bare α-Al2O3(1-102), recoil ejection of Al from the surface, single trajectory, Al bonded to 5 O atoms of the slab and 0.41 Å lower than the highest atom, given 19.8 eV of kinetic energy along the outward normal, 1.22 nm² supercell, T = 0 K by r2SCAN molecular dynamics => out-of-plane kinetic energy of the aluminum atom at 4.59 fs 18.12 eV, out-of-plane kinetic energy of the aluminum atom at 9.53 fs 14.69 eV, out-of-plane kinetic energy of the aluminum atom at 14.11 fs 11.84 eV, out-of-plane kinetic energy of the aluminum atom at 20.33 fs 8.64 eV, out-of-plane kinetic energy of the aluminum atom at 27.47 fs 6.99 eV, out-of-plane kinetic energy of the aluminum atom at 33.87 fs 6.07 eV